Compound & Space group & Case & Method & Remark & Result \\
\hline
Al1 Cr2 O6 Sc1 & No. 146 & -0.8% [0001] uniaxial strain & CHGNet 0.3.0 (machine-learned potential) & - & energy relative to the unstrained cell 0.354 meV/atom; uniaxial stress, positive in tension -1.322 GPa \\
Co9 Cu1 Ti1 W1 & No. 160 & +1.5% [1-100] uniaxial strain & EAM (force field) & - & energy relative to the unstrained cell 0.435 meV/atom; uniaxial stress, positive in tension 0.996 GPa \\
In4AlN4As & R3m & +1.2% uniaxial strain along [0001] & DFT-r2SCAN & doubtful & energy relative to the unstrained cell 1.458 meV/atom \\
Sc2OS2 & P4/nmm & +3.6% biaxial strain in the (001) plane, other dimensions held & SevenNet-0 (machine-learned potential) & - & energy relative to the unstrained cell 30.77 meV/atom; mean in-plane stress, positive in tension 7.202 GPa \\
Cs2 I6 Po1 & No. 225 & +3% equibiaxial strain in (110) & r2SCAN+D3(BJ) & - & energy relative to the unstrained cell 5.901 meV/atom; mean in-plane stress, positive in tension 0.635 GPa \\
SnS2 (tin disulfide) & - & freestanding sheet, biaxial strain ε_∥ = +3% & PBEsol+D3(BJ) & - & energy relative to the unstrained cell 18.50 meV/atom; mean in-plane stress, positive in tension 2.485 N/m \\
Ag3 Au3 In2 & No. 5 & +3% equibiaxial strain in (001) & DFT-PBEsol & doubtful & energy relative to the unstrained cell 8.537 meV/atom \\
WMo2ReS8 & - & sheet, +1% uniaxial strain along a shortest lattice vector & PET-MAD-S 1.6 (machine-learned potential) & - & energy relative to the unstrained cell 1.104 meV/atom; uniaxial stress, positive in tension 1.160 N/m \\
PdAgCuO4 & Imma & +0.5% biaxial strain in the (001) plane & MACE-MPA-0 (machine-learned potential) & - & energy relative to the unstrained cell 0.178 meV/atom; mean in-plane stress, positive in tension 0.459 GPa \\
Ga1 Li1 S4 Zn2 & No. 121 & ε_biax = -2.4% in the (100) plane, all other strains zero & MACE-MPA-0+D3(BJ) (machine-learned potential) & - & energy relative to the unstrained cell 10.74 meV/atom; mean in-plane stress, positive in tension -3.887 GPa \\
HfSe3 & P21/m & -0.75% uniaxial strain along [010] & r2SCAN+D3(BJ) & - & energy relative to the unstrained cell 0.588 meV/atom; uniaxial stress, positive in tension -1.037 GPa \\
Mo1 Ni2 Ru3 & No. 38 & -2% [100] uniaxial strain & MACE-MPA-0 (machine-learned potential) & - & energy relative to the unstrained cell 6.433 meV/atom; uniaxial stress, positive in tension -7.741 GPa \\
ordered Ga0.5Al0.5P0.5As0.5 & No. 25 & -3% equibiaxial strain in (001) & MS2 & - & energy relative to the unstrained cell 17.18 meV/atom; mean in-plane stress, positive in tension -4.354 GPa \\
Al3 Ga2 P8 Sc3 & No. 35 & +1.6% equibiaxial strain in (001) & DFT-r2SCAN & - & energy relative to the unstrained cell 3.113 meV/atom; mean in-plane stress, positive in tension 1.420 GPa \\
Al1 Nb2 W12 & No. 87 & shear strain of +3% between the [110] and [001] directions & PET-MAD-S 1.6 (machine-learned potential) & - & energy relative to the unstrained cell 5.056 meV/atom; shear stress 3.398 GPa \\
Cd1 Cl12 Cs4 Sc2 & No. 166 & shear strain of +1.12% between the [11-20] and [1-100] directions & DFT-r2SCAN & - & energy relative to the unstrained cell 0.154 meV/atom; shear stress 0.145 GPa \\